DFT results

We ran HSE06 on r2SCAN geometries on a Ga atom (bonded to 5 O at 1.82 to 2.06 Å) in amorphous Ga-Zn-O with Ga:Zn = 5:1 (pristine, quenched model 8) (remark: such values missed their lab check; a learned potential made the glass) and found that its quadrupole interaction constant C_Q of the ⁷¹Ga nucleus is 15.1 MHz.

We ran r2SCAN on a Ga atom (bonded to 4 O at 1.82 to 1.88 Å) (the lower in coupling of 2 such) in amorphous oxide with a metal composition of In:Ga:Zn = 2:3:1 (pristine, quenched model 8) (remark: such values missed their lab check; a learned potential made the glass) and found that its quadrupole interaction constant C_Q of the ⁷¹Ga nucleus is -15.4 MHz and its EFG asymmetry parameter η is 0.80.